{"compound": "NiPdSi", "space_group": "Amm2", "method": "PET-OMat-S (machine-learned potential)", "formation energy from the elements [eV/atom]": -0.6}
{"compound": "ordered NaCl0.5Br0.5(11-20) surface", "space_group": "R-3m, No. 166", "system": "11.9 Å thick layer", "method": "HSE06@PBE", "valence band maximum below the vacuum level [eV]": 6.9}
{"compound": "ordered W0.25Mo0.75S2", "space_group": "P-6m2, No. 187", "system": "selenium at the sulfur position (Se_S) (site 1 of 4), sublattice concentration 1/24", "method": "DFT (PBE)", "remark": "doubtful: it includes the strain energy of another functional's geometry", "substitution energy E_sub [eV]": 0.4}
{"compound": "ordered Sb2S0.5SeTe1.5", "system": "arsenic at the selenium position (As_Se) (6-fold site) in a sheet, sublattice concentration 1/4", "method": "r2SCAN meta-GGA", "a [angstrom]": 4.129, "b-axis length [angstrom]": 7.160, "thickness t measured between outermost atomic centres [angstrom]": 7.024, "⟨dNN⟩ (dopant site, 6-fold coordination) [angstrom]": 2.933, "relative change in area per atom [%]": -1.184}
{"compound": "InSb (indium(III) antimonide)", "system": "zinc at the indium position (Zn_In), sublattice concentration 1/16", "method": "DFT (PBE)", "theoretical HOMO-LUMO gap [eV]": 0.000}
{"compound": "GaAl5Sb6", "space_group": "Pm", "system": "neutral Al vacancy (site 4 of 5), 24-atom cell, from the pure elements", "method": "DFT (PBEsol)", "remark": "doubtful", "energy of formation [eV]": 2.3}
{"compound": "Sb2Se2Te", "space_group": "R-3m, No. 166", "system": "neutral tellurium antisite on the antimony site (Te_Sb), +1% biaxial epitaxial strain on (0001) (ordered-phase indexing), 35-atom simulation cell, elemental phases as reference", "method": "PBE+D3(BJ)", "energy of formation [eV]": 1.1}
{"compound": "LiZr", "space_group": "P4/nmm, No. 129", "method": "DFT-LDA", "remark": "doubtful: it includes the strain energy of another functional's geometry", "formation energy from the elements [eV/atom]": 0.1}
{"compound": "Fe2GeO4", "space_group": "Fd-3m", "expt.": "density 5.51 g/cm³ (brunogeierite, calculated from X-ray cell), a = 8.411 Å (spinel)", "method": "DFT-LDA", "D_calc [g cm⁻³]": 5.854, "average nearest-neighbor distance [angstrom]": 1.860, "a [angstrom]": 8.260, "mean Ge–neighbor distance (4 nearest neighbors) [angstrom]": 1.775}
{"compound": "OSZn2(010) surface", "space_group": "Cm, No. 8", "system": "5.2 Å thick layer", "method": "DFT (PBE)", "remark": "doubtful: it includes the strain energy of another functional's geometry", "surface formation energy [J m⁻²]": 0.5}
{"compound": "ordered Mg0.25Cd0.5Zn0.25Te0.25S0.75", "space_group": "P1, No. 1", "method": "DFT (PBEsol)", "reciprocal of the direction-averaged inverse hole effective mass [m0]": 0.322, "formation energy referenced to the I-4 phases of MgCd2ZnTe4 and MgCd2ZnS4 [meV/atom]": 24.75}
{"compound": "SnPbZrTiO6", "space_group": "Imm2", "method": "r2SCAN meta-GGA", "remark": "doubtful: it includes the strain energy of another functional's geometry", "formation energy from the elements [eV/atom]": -2.6}
{"compound": "LaAlH6", "space_group": "R-3m", "system": "(11-20) surface, 12.9 Å film", "method": "r2SCAN meta-GGA", "valence band maximum below the vacuum level [eV]": 5.6}
{"compound": "BaO9SnSr2Ti2", "space_group": "P3m1, No. 156", "method": "DFT (PBE)", "volume [A^3/atom]": 13}
{"compound": "chalcopyrite copper indium disulfide(110) surface", "system": "3.9 Å thick layer", "expt.": "CuInS2 (I-42d): ionisation energy 5.05 eV", "method": "DFT (PBE)", "valence band maximum below the vacuum level [eV]": 5.4}
{"compound": "Ag3Pb", "space_group": "Fm-3m, No. 225", "method": "DFT-LDA", "remark": "doubtful: the cell and its end members may not have kept one structure", "ΔE_mix vs. Im-3m Pb and Im-3m Ag [meV/atom]": 78.04}